First-principles data

Formula  System  Method  Remark  Result
amorphous hydrogenated silicon with 10 at.% hydrogen content (simulated as H12Si108)  reaction Si-H + CH3OH → Si-OCH3 + H2 of one molecule with one Si-H bond, one 1.49 Å bond taken for a low-energy product, attacked Si (1 H and 3 Si neighbours) and leaving H (1 Si neighbours)  rev-vdW-DF2 on r²SCAN+rVV10 geometries  barely checked against measurements; a learned potential made the glass; some cells of the glass have a lower form; probably about 0.2 eV too low, to judge by coupled cluster on molecules  transition-state energy (relative to the free gas and the empty glass) 1.13 eV
amorphous Si40O40N18C10H14 cell representing SiOCN with 11 at.% H  reaction Si-C + H2S → Si-SH + H-C of one molecule with one Si-C bond, one typical site, d(Si–C) = 1.88 Å, ∠Si–C–X = 106°, 106° and 129° to this bond, attacked Si coordination 2 O + 1 N + 1 C, leaving C coordination 2 H + 2 Si  r²SCAN on r²SCAN+rVV10 geometries  barely checked against measurements; the glass is a bond-switching model; probably about 0.2 eV too low, to judge by coupled cluster on molecules  transition-state energy (relative to the free gas and the empty glass) 2.79 eV; activation barrier (from the molecule's lowest state beside the bond) 1.99 eV
hydrogenated amorphous silicon carbide (SiC:H) with 42% H (modelled as Si40C44H60)  reaction Si-CH3 + CH3OH → Si-OCH3 + CH4 of one molecule with one Si-CH3 bond, at one 1.89 Å bond picked for a low product, with the attacked Si bonded to 4 C, and the leaving C to 3 H and 1 Si at angles of 104°, 109° and 122° to the bond  PBE0-D3(BJ) on r²SCAN+rVV10 geometries  barely checked against measurements; the glass is a bond-switching model; probably about 0.2 eV too low, to judge by coupled cluster on molecules  transition-state energy (relative to the free gas and the empty glass) 2.36 eV; activation barrier (from the molecule's lowest state beside the bond) 2.64 eV
Si36O75H6 model of amorphous SiO2 with a 1:6 OH-to-Si ratio  reaction Si-O + H2S → Si-SH + H-O of one molecule with one Si-O bond, site selected as typical, Si–O distance 1.61 Å, first shell of 4 O for the attacked Si and 2 Si for the leaving O, Si–O–Si = 156°  r²SCAN on r²SCAN+rVV10 geometries  barely checked against measurements; the glass is a bond-switching model; probably about 0.2 eV too low, to judge by coupled cluster on molecules  transition-state energy (relative to the free gas and the empty glass) 2.62 eV; activation barrier (from the molecule's lowest state beside the bond) 2.49 eV